formula	space group	system	method	remark	result
hydroxylated α-Al$_{2}$O$_{3}$(0001) slab bearing 15.3 bridging OH per square nanometer of surface	-	band of the O-H stretch of OH bonded to two Al (5 modes per cell) at the reacting site after the step O-H* + HfI4 → O-HfI3* + HI, 1.4 nm² surface cell	rev-vdW-DF2	such values missed their lab check in r2SCAN+rVV10; the product may have lower forms	harmonic freq. (intensity-weighted avg.) 3611 1/cm
(2×1) Si(001) with H termination everywhere else	-	band of the antisymmetric Si-H stretch of SiH3 bonded to Ge (2 modes per cell) at the reacting site after the step Si2H6(g) → SiH3* + SiH3* (at the two atoms of one dimer (bare Si and bare Ge)), 2.4 nm² surface cell	DFT (PBEsol)	the product may have lower forms	harmonic freq. (intensity-weighted avg.) 2153 1/cm
InGaZnO$_{4}$ (indium gallium zinc oxide)	P2/m, #10	vacancy–N defect pair (V$_{In}$–N$_{O}$), Ga and Zn ordered in rows, charge +2, C1 symmetry, local vibrational mode: the 3rd highest of 3	r2SCAN meta-GGA	its lab check passed, but had no case like this	harmonic wavenumber 860 1/cm; harmonic frequency ω with nitrogen-15 substituted for the defect's nitrogen-14 atom 855 1/cm
SiO$_{2}$(101) (α-cristobalite, 4.9 single silanols/nm²)	-	band of the antisymmetric Mo-Cl stretch of Cl bonded to Mo (one mode per cell) at the reacting site after the step O-MoCl4* + NH3 → O-MoCl3(NH2)* + HCl (earlier: MoCl5 binds at O-H and loses Cl as HCl), 1.6 nm² surface cell	r²SCAN+rVV10	such values missed their lab check in r2SCAN+rVV10; the product may have lower forms	harmonic wavenumber 413 1/cm; vibrational wavenumber in the harmonic approximation with hydrogen exchanged for deuterium 414 1/cm
Ge(100)-(2×1) with the dangling bond of each dimer atom saturated by H	-	band of the torsion of CH3 bonded to N (mixed with the skeletal bend at Hf bonded to Ge and three N; 3 modes per cell) at the reacting site after the step Ge-H* + Hf(NMe2)4 → Ge-Hf(NMe2)3* + HNMe2, 1.3 nm² surface cell	r²SCAN+rVV10	the product may have lower forms	harmonic freq. (intensity-weighted avg.) 318 1/cm; vibrational wavenumber in the harmonic approximation with hydrogen exchanged for deuterium 272 1/cm
monoclinic ZrO$_{2}$	-	Si-for-Zr substitution, charge 0, C1 symmetry, local vibrational mode: the highest of 3, mainly a stretch of O-Si	HSE06 at r²SCAN's lattice	its lab check passed, but had no case like this; the structure may be metastable in r2SCAN	harmonic wavenumber 919 1/cm
β-Si$_{3}$N$_{4}$(0001) with 6.0 NH$_{2}$/nm² and 6.0 NH/nm²	-	band of the wag of NH2 bonded to Hf and Si (the 2nd highest in wavenumber of 3 such; one mode per cell) at the reacting site before the step N-HfCl3* + NH3 → N-HfCl2(NH2)* + HCl (earlier: HfCl4 binds at N-H and loses Cl as HCl), 1.5 nm² surface cell	rev-vdW-DF2	such values missed their lab check in r2SCAN+rVV10	harmonic wavenumber 894 1/cm
HfZrO4	Pc	interstitial H next to interstitial H, polar orthorhombic phase, Hf and Zr in alternate (001) planes, charge 0, C1 symmetry, local vibrational mode: the highest of 4, mainly a stretch of H-H	PBEsol at r²SCAN's lattice	-	harmonic wavenumber 3866 1/cm
hydroxylated monoclinic HfO2(-111), with 2.3 terminal OH and 2.3 bridging OH per nm²	-	loss peak (mostly the O-H stretch of hydrogen-bonded OH bonded to two Hf; the lower in wavenumber of 2 such) in the infrared difference spectrum (after less before, reacting groups only, field normal to the surface, 20 cm-1 line width) of the step (O)2HfCl2* + H2O → (O)2HfCl(OH)* + HCl (earlier: HfCl4 binds at O-H and loses Cl as HCl, then the grafted group loses Cl as HCl to another O-H), 1.3 nm² cell	r²SCAN+rVV10	such values missed their lab check in r2SCAN+rVV10; the product may have lower forms	harmonic wavenumber 3220 1/cm
C	Fd-3m	Si on C's site next to interstitial H, charge -1, C3v symmetry, local vibrational mode: the 2nd highest of 2, 2-fold degenerate	RPBE at r²SCAN's lattice	-	harmonic wavenumber 1867 1/cm
gaseous SbOBr2	-	name: dibromooxoantimony	ωB97X-D3(BJ)	-	mode 1 harmonic frequency (6 modes sorted low to high) 88 1/cm; mode 2 harmonic frequency (6 modes sorted low to high) 127 1/cm; mode 3 harmonic frequency (6 modes sorted low to high) 139 1/cm; mode 4 harmonic frequency (6 modes sorted low to high) 272 1/cm; mode 5 harmonic frequency (6 modes sorted low to high) 275 1/cm; mode 6 harmonic frequency (6 modes sorted low to high) 578 1/cm
gaseous TaH2F⁻	-	quartet, anion of: fluorodihydridotantalum	ωB97X-D3(BJ)	a ground state's spin is unsure	mode 1 harmonic frequency (6 modes sorted low to high) 240 1/cm; mode 2 harmonic frequency (6 modes sorted low to high) 346 1/cm; mode 3 harmonic frequency (6 modes sorted low to high) 407 1/cm; mode 4 harmonic frequency (6 modes sorted low to high) 547 1/cm; mode 5 harmonic frequency (6 modes sorted low to high) 1570 1/cm; mode 6 harmonic frequency (6 modes sorted low to high) 1617 1/cm
gaseous BOF	-	name: fluorooxoboron	ωB97X-D3(BJ)	-	mode 1 harmonic frequency (4 modes sorted low to high) 515 1/cm; mode 2 harmonic frequency (4 modes sorted low to high) 520 1/cm; mode 3 harmonic frequency (4 modes sorted low to high) 1025 1/cm; mode 4 harmonic frequency (4 modes sorted low to high) 2140 1/cm
bare Cu(111)	-	gain peak (mostly the C-C stretch of CH bonded to two C) in the infrared difference spectrum (after less before, reacting groups only, field normal to the surface, 20 cm-1 line width) of the step aniline → NHPh* + H* (aniline dissociates at a bond to H), 0.9 nm² cell	r²SCAN+rVV10	such values missed their lab check in r2SCAN+rVV10; the product may have lower forms	harmonic wavenumber 1597 1/cm
HfSiO4	I41/amd	P on Si's site next to a vacancy of Hf, charge -1, C1 symmetry, local vibrational mode: the highest of 2 found about its light atoms, mainly a stretch of O-P	PBEsol at r²SCAN's lattice	its lab check passed, but had no case like this; further local modes may be missing; may lie within the host's longitudinal optical band	harmonic wavenumber 1155 1/cm
adsorbate-free Ru(0001)	-	band of the rock of CH3 bonded to Si (mixed with the rock of CH3 bonded to Ru and Si; one mode per cell) at the reacting site before the step Cl* + SiMe3* → SiMe3Cl (earlier: SiMe3Cl dissociates at its bond to Cl), 1.0 nm² surface cell	r²SCAN+rVV10	such values missed their lab check in r2SCAN+rVV10	harmonic wavenumber 820 1/cm; vibrational wavenumber in the harmonic approximation with hydrogen exchanged for deuterium 658 1/cm
β-Ga2O3	C2/m	In on Ga's site next to interstitial H, charge +1, at a 6-fold site of Ga, C1 symmetry, local vibrational mode: the 2nd highest of 3, a bend or wag of H across its bond to O	RPBE at r²SCAN's lattice	-	harmonic mode frequency ω (80-site supercell, Brillouin zone sampled at one point) 1240 1/cm
gaseous TeHI⁺	-	doublet, cation of: hydridoiodotellurium	ωB97X-D3(BJ)	-	mode 1 harmonic frequency (3 modes sorted low to high) 267 1/cm; mode 2 harmonic frequency (3 modes sorted low to high) 660 1/cm; mode 3 harmonic frequency (3 modes sorted low to high) 2184 1/cm
OH/H$_{2}$O-terminated GaN(0001) (3:1 ratio, all surface Ga atoms capped)	-	band of the O-H stretch of hydrogen-bonded OH2 bonded to Ga (the 5th highest in wavenumber of 5 such; one mode per cell), 1.0 nm² surface cell	DFT (PBEsol)	the slab has an unscreened polarization field	harmonic wavenumber 2475 1/cm